compound, symmetry, theory, result
C6H8CdN10S2, P2_1/c, r2SCAN+rVV10, band gap pressure coefficient -42.6 meV/GPa; computed hydrostatic deformation potential of the gap (dE_g/dlnV) 0.72 eV; computed volume deformation potential of the minimum direct band gap 0.66 eV; B 17.0 GPa
Li2Ba3UO6, C2/m, r2SCAN+U, 5d-projected local density of states at the Fermi level per eV per barium atom 0.13; 6d-projected local density of states at the Fermi level per eV per uranium atom 0.005; 5f-projected local density of states at the Fermi level per eV per uranium atom 0.031; 2p-projected local density of states at the Fermi level per eV per oxygen atom 0.009